Calculated properties

Ti5VP6O24 [P1, no. 1]
functional: r2SCAN+U
theoretical least direct gap: 0.59 eV

LaRh4Sn6 [I-42m]
functional: r2SCAN
energy of formation: -0.63 eV/atom

UIBrF [R3m, no. 160]
functional: r2SCAN+rVV10
mean Bader charge (U): 2.10 e
mean Bader charge (I): -0.60 e
mean Bader charge (Br): -0.67 e
mean Bader charge (F): -0.83 e

Y6C2O3N [C2/m, no. 12]
functional: r2SCAN
mean Bader basin volume (Y): 13.6 Å³
mean Bader basin volume (C): 18.4 Å³
mean Bader basin volume (O): 14.7 Å³
mean Bader basin volume (N): 16.2 Å³

La3Pt7B2 [R-3m]
functional: r2SCAN
electrons per atom (filled shells, La 5d): 2.1
band centre from the Fermi level (filled shells, La 5d): -3.38 eV
electrons per atom (filled shells, La 4f): 0.2
band centre from the Fermi level (filled shells, La 4f): -2.64 eV
electrons per atom (filled shells, Pt 5d): 8.8
band centre from the Fermi level (filled shells, Pt 5d): -4.10 eV

MgCdTe2 [Pmc21]
functional: r2SCAN+rVV10
bulk modulus: 40 GPa

Sc-Zr-Pd compound ScZrPd2 [P4/mmm, no. 123]
functional: r2SCAN
states at the Fermi level per eV per atom of its element (Sc 3d): 0.83
states at the Fermi level per eV per atom of its element (Zr 4d): 1.45
states at the Fermi level per eV per atom of its element (Pd 4d): 0.27

CrPm6Si2S14 [P1, no. 1]
functional: r2SCAN
mean electron mass: 1.10 m_e